Simulation summary

Task: estimate the DFT (PBEsol) result for interstitial H in a stack of monoclinic HfO2(010) between TiN(001) electrodes with 7.5 more O per nm² (3.9 Å inside the electrode from interface 2, 9.4×10¹³ per cm²) (remark: one site in one model; only metastable here).
Answer: Bader charge of the H atom 0.23 e